DFT-r2SCAN gives Fe₂Be₁₅Al₂ in R3̄m, rhombohedral an elastic shear modulus of 136 GPa and an elastic modulus (E) of 311 GPa.
DFT-r2SCAN predicts that Cu₂AgIn₃ in Fmm2, orthorhombic has a cell volume per atom of 18.5 Å³ per atom.
DFT-r2SCAN predicts that Ti₂FeGa in Fm3̄m, cubic has a cell volume per atom of 14.8 Å³ per atom.
DFT-r2SCAN predicts that As₇TeO₂₀ in C2, monoclinic has a formation energy per atom of -1.14 eV atom⁻¹.
r²SCAN+U+rVV10 gives Fe₂Si₄O₁₁ in P1̄, triclinic a net magnetization of 0.00 Bohr magnetons per atom.
DFT-r2SCAN gives Al₂TaO₅ in P1̄, triclinic a cell volume per atom of 10.8 Å³ per atom.
r²SCAN+U gives HfTi₂O₅ in Cc, monoclinic a maximum atomic magnetic moment μ_max of 0.67 μB, a saturation magnetisation μ_0M_s of 0.00 T and an energy gain of the FM state over the most stable alternative spin configuration of -14 meV per magnetic atom.
r²SCAN+rVV10 gives Ga₃Te₂ in P3̄m1, trigonal a formation energy per atom of -0.31 eV atom⁻¹.
HSE06+D3 predicts that MnWO₃(SeO₄) in P2₁/c, monoclinic has a maximum atomic magnetic moment μ_max of 4.19 μB, a saturation magnetisation μ_0M_s of 0.00 T and an energy gain of the FM state over the most stable alternative spin configuration of -3 meV per magnetic atom.
DFT-r2SCAN gives Sc₄Mn₂CH in Fd3̄m, cubic a maximum atomic magnetic moment μ_max of 3.04 μB, a saturation magnetisation μ_0M_s of 0.59 T, an abs(P(EF)) of 72 % and an energy gain of the FM state over the most stable alternative spin configuration of 48 meV per magnetic atom.
DFT-r2SCAN predicts that ZnHfRuO₆ in P1̄, triclinic (remark: the magnetic order is undecided) has a maximum atomic magnetic moment μ_max of 1.29 μB, a saturation magnetisation μ_0M_s of 0.05 T and an abs(P(EF)) of 12 %.
DFT-r2SCAN gives MgMn₃Ni₄ in Im3̄m, cubic a formation energy per atom of -0.25 eV atom⁻¹.
r²SCAN+U gives MnFeF₅ in Pnma, orthorhombic an elastic shear modulus of 33 GPa and an elastic modulus (E) of 88 GPa.
r²SCAN+rVV10 gives GaCrMoTe₄ in P3m1, trigonal a cell volume per atom of 25.9 Å³ per atom.
DFT-r2SCAN gives Ca₃Fe₂B₄C₄P₂ in Ccce, orthorhombic a formation energy per atom of -0.55 eV atom⁻¹.
DFT-r2SCAN predicts that LaMoGa in Pnma, orthorhombic has a theoretical density of 7.64 g/cm^3, an energy relative to competing phases of 332 meV per atom, a cohesion energy of 4.26 eV atom⁻¹ and a DOS(EF) of 0.62 per eV per atom.